Calculated properties

Formula, Symmetry, System, Theory, Remark, "Transverse orbital magnetoresistance Δρ/ρ (averaged over three axes, with field times mean free path at 100 T nm) [%]", "Transverse orbital magnetoresistance Δρ/ρ (averaged over three axes, with field times mean free path at 1000 T nm) [%]", "Longitudinal orbital magnetoresistance Δρ/ρ (averaged over three axes, with field times mean free path at 100 T nm) [%]", "Longitudinal orbital magnetoresistance Δρ/ρ (averaged over three axes, with field times mean free path at 1000 T nm) [%]"
AuH3Ti3, "Pm-3n, cubic", r2SCAN-relaxed structure, PBEsol + Boltzmann transport with a constant mean free path, not checked against measurements, 2.0, 39, 0.42, 4.4
Ir3Lu2Si5, "Ibam, orthorhombic", "geometry optimized at the r²SCAN level, axis convention c < a < b", r2SCAN + Boltzmann transport with a constant mean free path, not checked against measurements, 4.0, 80, 2.0, 27
BaP2Rh2, "I4/mmm, tetragonal", r2SCAN-relaxed structure, HSE06 + Boltzmann transport with a constant mean free path, not checked against measurements, 0.73, 27, 0.31, 12
AuIn2Na, "Cmcm, orthorhombic", "r2SCAN cell and atomic positions, with b > c > a", PBEsol + Boltzmann transport with a constant mean free path, not checked against measurements, 2.8, 57, 1.4, 28